First-principles data

Compound & Space group & System & Method & Remark & Result \\
\hline
low-density a-InGaZnO$_4$ (ρ = 5.53 g/cm³) & - & O atom (bonded to 1 In, 1 Ga and 1 Zn at 1.82 to 2.10 Å), undefected host, quenched structure no. 6 & r²SCAN & such values missed their lab check; a learned potential made the glass & quadrupole coupling C_Q of ¹⁷O 5.26 MHz; field-gradient asymmetry η 0.80 \\
alpha-quartz SiO$_2$ & - & Ar interstitial, using elemental reference phases for the atomic chemical potentials & rev-vdW-DF2 with HSE06 band edges & a lower state may be missing; not checked against measurements & formation energy with Fermi level in mid gap 2.86 eV; most stable charge with Fermi level in mid gap 0.00 e \\
monoclinic HfO$_2$(-111) hydroxylated to 2.3 bridged and 2.3 terminal OH groups/nm² & - & surface O atom (bonded to H and 2 Hf; 0.3 Å below the adsorbate-free surface's top heavy atom) beside intact adsorbed SF6, 0.76 nm⁻² coverage & PBEsol ΔSCF on r2SCAN+rVV10 geometries & its lab check passed, but had no case like this & core-level O 1s binding energy (from the vacuum level of the adsorbate-free surface, calibrated to one measured line) 536.34 eV; core-level O 1s binding-energy shift (relative to the substrate's own line) 1.00 eV \\
bare W(110) & - & reaction SiMe2(C2H4CF3)(NMe2) → C7H15F3NSi* + H* (by C-H scission; SiMe2(C2H4CF3)(NMe2) = (dimethylamino)dimethyl(3,3,3-trifluoropropyl)silane), 1.13 nm² cell & optB88-vdW//r2SCAN+rVV10 & not checked against measurements & reaction energy (from the separated reactants to the adsorbed products, with the surface annealed) -2.06 eV \\
interstitial As at the Σ7 (321)[-111] symmetric tilt grain boundary in diamond-cubic Si & - & most stable interstitial site, charge 0, one solute atom per 1.66 nm² & r²SCAN & not checked against measurements & segregation energy from an interstitial site in bulk Si (negative if bound) -3.53 eV \\
EtCpH adsorbed on bare Cu(111) & - & coverage 1.14 per nm², intact & r2SCAN+rVV10 & - & net Bader charge on the adsorbate -0.04 e; work function change on adsorption -1.31 eV \\
amorphous In-Ga-Zn oxide (In:Ga:Zn = 1:1:4) & - & Zn atom (bonded to 4 O; 3.61 Å from the defect) at interstitial H (charge -1; as a hydroxyl; nearest metals Ga at 2.5 Å, Zn at 2.6 Å, Zn at 2.6 Å, In at 2.6 Å and Zn at 2.7 Å) & LAK on r2SCAN geometries & such values missed their lab check; a learned potential made the glass; it may ionize in a larger cell; metals trap two of the electrons, and in HSE06 such forms are almost never as stable as charge +1 & quadrupole coupling C_Q of ⁶⁷Zn 11.2 MHz \\
a-InGaZnO (In:Ga:Zn = 5:1:3) & - & In atom (bonded to 5 O and 1 H; to 5 O without the defect; 2.29 Å from the defect) at interstitial H (charge -1; as H on metal; nearest metals In at 1.8 Å, In at 2.3 Å, In at 2.4 Å, Zn at 2.7 Å and In at 3.4 Å) & LAK on r2SCAN geometries & such values missed their lab check, which had only other elements; a learned potential made the glass; usually not the lowest form at this charge; includes a lasting rearrangement of the glass & quadrupole coupling C_Q of ¹¹⁵In 219 MHz \\
Re3Ge7 & Cmcm & r2SCAN structure, axes a < b < c & HSE06 + Boltzmann transport with a constant mean free path & not checked against measurements & transverse orbital magnetoresistance Δρ/ρ (averaged over three axes, with field times mean free path at 100 T nm) 1.0 %; transverse orbital magnetoresistance Δρ/ρ (averaged over three axes, with field times mean free path at 1000 T nm) 72 %; longitudinal orbital magnetoresistance Δρ/ρ (averaged over three axes, with field times mean free path at 100 T nm) 0.10 %; longitudinal orbital magnetoresistance Δρ/ρ (averaged over three axes, with field times mean free path at 1000 T nm) 2.6 % \\
Ru(acac)2(CO)2 adsorbed on Al-terminated RuAl(100) & - & acac: acetylacetonate & RPBE//rev-vdW-DF2 & the same calculation in rev-vdW-DF2 missed its lab check on binding energies & harmonic free energy of adsorption at 10 Pa (200 °C) 0.20 eV; harmonic free energy of adsorption at 10 Pa (300 °C) 0.57 eV; harmonic free energy of adsorption at 10 Pa (400 °C) 0.94 eV \\
CH$_2$C(O)CHC(C)O* → CH$_2$C(CH)O* + CCO* on Ru(0001) & - & - & RPBE//rev-vdW-DF2 & - & activation barrier from the adsorbed reactant 0.66 eV \\
SiHI* → SiH* + I* on the Mo/Si-terminated (110) surface of tetragonal MoSi$_2$ & - & - & rev-vdW-DF2 & the saddle is mainly another motion than the bond's breaking & Si-I distance in the transition state (breaking bond) 2.74 Å; magnitude of the transition state's imaginary frequency (rigid slab) 61 cm-1; net Bader charge on the adsorbate in the transition state -0.29 e; zero-point correction to the forward barrier 0.00 eV \\
substitutional titanium impurity on a host site 2.2 Å below the stepped (211) face of iridium & - & - & rev-vdW-DF2 & - & height of Ti above the clean surface's top atoms -2.18 Å; displacement of Ti from the lattice site 0.07 Å; distance from Ti to the nearest Ir 2.55 Å; Bader charge of Ti 1.45 e; largest displacement of a host atom 0.03 Å \\
single gas-phase pair of neutral Sr and Sb atoms & - & lowest state found, a positive value means Sb is the positive end of the dipole & scalar-relativistic r2SCAN & - & dipole moment (2.2 Å apart) -6.80 D; dipole moment (2.4 Å apart) -8.61 D; dipole moment (2.6 Å apart) -7.27 D; dipole moment (2.8 Å apart) -7.80 D \\
SiH$_2$I$_2$(ads) → SiHI$_2$(ads) + H(ads) on Si-terminated CoSi$_2$(111) & - & - & RPBE//rev-vdW-DF2 & the saddle is mainly another motion than the bond's breaking & energy of the transition state relative to the gas-phase reactant 0.49 eV \\
bare Mo(110) & - & reaction MoCl5 → MoCl4* + Cl* at a full inhibitor layer of aniline (bound by aniline → C6H6N* + ½ H2; 2.6 per nm²), less one molecule per cell,, 1.54 nm² cell, gas at 10 Pa & transition-state theory on rev-vdW-DF2//r2SCAN+rVV10 & not checked against measurements; an upper limit; with estimated vibrations & log10 of the net rate per site in s⁻¹, ignoring competing reactions (250 °C) 4.1; log10 of the net rate per site in s⁻¹, ignoring competing reactions (400 °C) 4.1; log10 of the net rate per site in s⁻¹, ignoring competing reactions (550 °C) 4.0 \\